cubic trivanadium silicide was studied in B3LYP, where its lattice constant a equals 4.704 Å. Experiment gives it a = 4.71 Å (A15, Cr3Si type).